First-principles data

compound	space group	case	functional	remark	result
monoclinic Li3EuBi2S6	C2/m	-	DFT-HSE06	-	net magnetic moment 0.50 μB per atom
cubic ScHfAl4	F-43m	-	DFT-PBEsol	-	formation energy -0.47 eV per atom
L12 CrNi3	-	-	DFT-PBEsol	-	volume 10.7 Å³ per atom
tetragonal PdNi2Al	P4/mmm	-1.5% [001] uniaxial strain	WC	-	net magnetic moment 0.10 μB per atom
orthorhombic Cd4SSe2Te	Pmm2	-	DFT-PBEsol	-	bulk modulus 51 GPa
orthorhombic TaNb2	Cmmm	-	DFT-r2SCAN	-	lowest optical phonon at the zone centre (negative if imaginary) 93.34 cm⁻¹
tetragonal Hf3Ru2Au	P4/mmm	-	MACE-MPA-0 (machine-learned potential)	-	shear modulus (Hill average) 52.08 GPa; Young's modulus (Hill average) 140.8 GPa; elastic constant C11 250.7 GPa; elastic constant C12 98.00 GPa; elastic constant C13 135.9 GPa; elastic constant C33 189.9 GPa
monoclinic TaMoW2	P2/m	-	DFT-HSE06	-	calculated band gap 0.00 eV
rhombohedral SrAsH	R3m	-	rMGGAC	-	hole mass (harmonic mean over directions) 0.342 m_e
Cs2TeBr4I2	I4/mmm	-	DFT-HSE06	-	volume 42.3 Å³ per atom
orthorhombic Ca2NiRh	Immm	-	PET-OMat-S (machine-learned potential)	-	volume 20.0 Å³ per atom
orthorhombic Sr2CoIrIn4	Amm2	-	DFT-r2SCAN	-	volume 23.9 Å³ per atom
hexagonal AuAlS2	P63/mmc	-	mBEEF	-	volume 19.4 Å³ per atom
trigonal K3Lu3SeS5	P31m	-	DFT-PBEsol	-	volume 24.8 Å³ per atom
cubic NiZnAs	F-43m	-	DFT (LDA)	-	density of states within about 0.2 eV of the Fermi level 0.387 states/eV per atom; mean Fermi velocity 7.372 10⁵ m/s
zinc-blende SiGe	F-43m	+1.2% biaxial strain in the (110) plane	GFN1-xTB (tight binding)	-	volume 23.5 Å³ per atom
triclinic Cs3LuBrCl5	P1	-	DFT-PBEsol	-	calculated smallest direct gap 4.876 eV
KAgO2	C2/m	-	DFT-r2SCAN	-	calculated smallest direct gap 1.585 eV
orthorhombic CdSiPAs	I212121	at the lattice parameters of MgSiPAs	DFT-r2SCAN	-	mean distance to the nearest neighbour 2.351 Å; mean distance from the Cd site to its 4 nearest neighbours 2.595 Å
cubic MnFeIn2	Fm-3m	-	WC	-	density of states within about 0.2 eV of the Fermi level 1.111 states/eV per atom; mean Fermi velocity 2.937 10⁵ m/s; spin polarisation near the Fermi level -67.19 %; largest spin moment on one atom 3.301 μB
trigonal MgYAu2Zn2	P-3m1	-	PET-OMat-S (machine-learned potential)	-	volume 19.3 Å³ per atom
monoclinic ordered In0.5Al0.5Te	Cc	-	PET-OMAD-S (machine-learned potential)	-	shear modulus (Hill average) 14.20 GPa; Young's modulus (Hill average) 34.73 GPa; Poisson's ratio (Hill average) 0.223; longitudinal speed of sound in a polycrystal 2.682 km/s; transverse speed of sound in a polycrystal 1.600 km/s; elastic Debye temperature 170.2 K
tetragonal BeCd3S4	I-42m	-	DFT (LDA)	doubtful: it includes the strain energy of another functional's geometry	formation energy -0.78 eV per atom
tetragonal Na2HgSiSe4	I-42m	-	DFT-r2SCAN	-	static dielectric constant 10.9